Calculated properties

| crystal | symmetry | case | method | remark | result |
|---|---|---|---|---|---|
| GaInN2 | R3m | neutral Ga vacancy (V_Ga), periodic cell with 28 atoms | r2SCAN | - | net μ_spin per cell 3.001 μ_B; maximum local spin moment 0.572 μ_B |
| ZrGeO4 | I-4m2 | Nb substituting for Zr, 1 in 5 | PBE | doubtful | net μ_spin per cell 0.227 μ_B; maximum local spin moment 0.149 μ_B |
| In5AlN6 | P3m1 | neutral In vacancy (site 1 of 5), 36-atom cell | r2SCAN | - | net μ_spin per cell 3 μ_B |
| AuBe5-type Ni5Zr | - | Pd substitutional on Ni (Pd_Ni) (6-fold site), 20% Pd doping | PBEsol | - | net μ_spin per cell 0.463 μ_B; maximum local spin moment 0.276 μ_B |
| SSeSn | P3m1 | N substitutional on S (N_S) (site 2 of 3), 1 of 12 replaced | PBE+D3(BJ) | - | net μ_spin per cell 0.997 μ_B; maximum local spin moment 0.585 μ_B |
| willemite-II trisilicon tetranitride | - | O substitutional on N (O_N), 1 of 16 replaced | PBEsol | doubtful | net μ_spin per cell 0.173 μ_B; maximum local spin moment 0.009 μ_B |
| Ge3N8Zr3 | R3 | Sc substitutional on Zr (Sc_Zr), 1 of 6 replaced | PBEsol | - | net μ_spin per cell 0.999 μ_B; maximum local spin moment 0.305 μ_B |
| MoO3-II | P21/m | N substituting for O (site 2 of 3), 1 in 24 | r2SCAN | - | net μ_spin per cell 1 μ_B; maximum local spin moment 0.621 μ_B |
| W4S5Se3 | P3m1 | N substituting for S (site 4 of 5), 1 in 15 | MS2 | doubtful | net μ_spin per cell 0.248 μ_B; maximum local spin moment 0.057 μ_B |
| Li2O6SbTa | R3 | neutral Li vacancy (V_Li) (site 1 of 2), periodic cell with 40 atoms | PBEsol | - | net μ_spin per cell 0.994 μ_B; maximum local spin moment 0.060 μ_B |
| N8SiTi5 | I-4 | neutral interstitial N (N_i), periodic cell with 28 atoms | revTPSS | doubtful | net μ_spin per cell 1 μ_B |
| vacancy-ordered double perovskite caesium hafnium chloride | - | S substitutional on Cl (S_Cl), 1 of 24 replaced | HSE06 | - | net μ_spin per cell 1 μ_B; maximum local spin moment 0.507 μ_B |
| wurtzite boron monophosphide | - | neutral interstitial Cu (Cu_i), periodic cell with 36 atoms | PBE+D4 | doubtful | net μ_spin per cell 0.063 μ_B; maximum local spin moment 0.009 μ_B |
| Al2NP | R3m | neutral P-on-Al antisite defect (P_Al) (4-fold site), periodic cell with 28 atoms | PBEsol | - | net μ_spin per cell 0.099 μ_B; maximum local spin moment 0.002 μ_B |
| In2Ga2STe3 | P3m1 | Pb substituting for In (next to 1 In and 3 Te), 1 in 8 | HSE06 | doubtful | net μ_spin per cell 0.498 μ_B; maximum local spin moment 0.104 μ_B |
| Cl8HfTi | P2 | Se substitutional on Cl (Se_Cl) (site 4 of 4), 1 of 24 replaced | optB88-vdW | - | net μ_spin per cell 1 μ_B; maximum local spin moment 0.775 μ_B |
| CdCl2 (cadmium dichloride) | - | In substitutional on Cd (In_Cd) in a sheet, 25% In doping | PBE | doubtful: the moment doesn't fit the electron count, so bands are partly filled on this k-mesh | net μ_spin per cell 0.875 μ_B; maximum local spin moment 0.330 μ_B |
| S7SeW4 | Pm | Ga substitutional on W (Ga_W) (site 3 of 4), 12.5% Ga doping | LDA | doubtful | net μ_spin per cell 0.129 μ_B; maximum local spin moment 0.021 μ_B |
| AlAs2In3P2 | R3m | Ge substitutional on P (Ge_P) (next to 1 Al and 3 In), 25% Ge doping | PBE | doubtful | net μ_spin per cell 0.185 μ_B; maximum local spin moment 0.050 μ_B |
| Ga5In2P7 | Imm2 | neutral In vacancy (V_In), periodic cell with 28 atoms | r2SCAN | doubtful: the moment doesn't fit the electron count, so bands are partly filled on this k-mesh | net μ_spin per cell 1.148 μ_B; maximum local spin moment 0.353 μ_B |
| orthorhombic BaSi2 | Pnma | neutral Ba vacancy (9-fold site), 24-atom cell | PBE | doubtful | net μ_spin per cell 0.163 μ_B; maximum local spin moment 0.013 μ_B |
| Ga2In5Se6SiTe2 | P3m1 | two solute atoms near each other | r2SCAN+D4 | - | net μ_spin per cell 0.039 μ_B; maximum local spin moment 0.007 μ_B |
| sphalerite (zinc(II) sulfide) | - | neutral Zn vacancy (V_Zn), periodic cell with 32 atoms | r2SCAN | doubtful: the moment doesn't fit the electron count, so bands are partly filled on this k-mesh | net μ_spin per cell 0.883 μ_B; maximum local spin moment 0.088 μ_B |
| AgF5Li4 | R-3m | Pb substitutional on Ag (Pb_Ag), 1 of 4 replaced | PBE | doubtful: the moment doesn't fit the electron count, so bands are partly filled on this k-mesh | net μ_spin per cell 0.798 μ_B; maximum local spin moment 0.091 μ_B |
| paraelectric antimony sulphoiodide | - | Ge substitutional on Sb (Ge_Sb), 1 of 8 replaced | r2SCAN+D3(BJ) | - | net μ_spin per cell 0.999 μ_B; maximum local spin moment 0.223 μ_B |
| Mg2N4SiSn | I-4 | Ga substitutional on Si (Ga_Si), 1 of 4 replaced | PBE+D3 | - | net μ_spin per cell 1 μ_B; maximum local spin moment 0.179 μ_B |
| CsNiCl3 | P63/mmc | Cu substituting for Ni, 12.5% Cu | PBEsol | doubtful | net μ_spin per cell 14.95 μ_B |
| NiAsSe | P213 | neutral Ni-on-As antisite, 24-atom cell | r2SCAN | doubtful | net μ_spin per cell 2.227 μ_B; maximum local spin moment 0.971 μ_B |
| Se3TeZn4 | P-43m | neutral Zn vacancy (V_Zn), periodic cell with 32 atoms | PBE | doubtful: the moment doesn't fit the electron count, so bands are partly filled on this k-mesh | net μ_spin per cell 0.886 μ_B; maximum local spin moment 0.184 μ_B |
| ZnCr2O4 | I41/amd | neutral Zn vacancy, 28-atom cell | r2SCAN+rVV10 | - | net μ_spin per cell 0.000 μ_B; maximum local spin moment 2.333 μ_B |
| Ge3Hf3N8 | P-6 | Bi substituting for Ge, 1 in 6 | PBE | doubtful | net μ_spin per cell 0.333 μ_B; maximum local spin moment 0.067 μ_B |
| Na2NbO6Ta | C2 | Hg substitutional on Na (Hg_Na) (site 2 of 2), 25% Hg doping | LDA | - | net μ_spin per cell 0.989 μ_B; maximum local spin moment 0.436 μ_B |